DFT results

Pca2_1 Hf0.5Zr0.5O2 (010) slab in vacuum (6 cation layers), polarization ∥ c, Hf and Zr in alternate planes, 1 replacement(s) of 3 O by 2 N on every face per 27 Å² cell | r²SCAN on r²SCAN+rVV10 geometries (remark: not checked against measurements; the bare film is only metastable) | energy change from the bare film (per 3 O replaced by 2 N, taking up NH3 and giving off H2O, negative if favorable): 5.026 eV
Pca2_1 ZrO2 (100) slab in vacuum (6 cation layers), polar axis: c, adsorbed H2O: 3 per face, cell area: 26 Å² | r²SCAN on r²SCAN+rVV10 geometries (remark: the same calculation in r2SCAN+rVV10 missed its lab check; the bare film is only metastable) | energy change from the bare film (per H2O taken up, negative if favorable): -1.076 eV
antipolar o-HfO2 (010) film (Pbca, freestanding, 6 cation layers thick), reference cell for hkl: 10.0 × 5.2 × 5.0 Å, adsorbate loading per face: 2 H2O per 50 Å² | r²SCAN on r²SCAN+rVV10 geometries (remark: the same calculation in r2SCAN+rVV10 missed its lab check; the bare film is only metastable) | energy change from the bare film (per H2O taken up, negative if favorable): -2.368 eV
unsupported (10-10) film of hexagonal (P-3m1) La2O3, 4 cation layers thick, Miller indices referred to a 3.9 × 3.9 × 6.1 Å cell, 2×1 surface cell, 5 H2O adsorbed per 48 Å² cell on each surface | PBEsol on r²SCAN+rVV10 geometries (remark: the same calculation in r2SCAN+rVV10 missed its lab check; the bare film is only metastable) | energy change from the bare film (per H2O taken up, negative if favorable): -1.402 eV